Task: estimate the PBEsol result for a monoclinic Sn2CuPdLa(100) slab in P21/m (t_film = 9.1 Å).
Answer: surface energy per unit area 1.10 J m-2